PET-OMat-S (machine-learned potential) gives PbSi5Ge6 in C222, no. 21 a volume of 23.4 Å³/atom.
r²SCAN predicts that In2Ga4AlP7 in R3m, no. 160 (at a pressure of 4.5 GPa) has a theoretical smallest direct gap of 1.660 eV.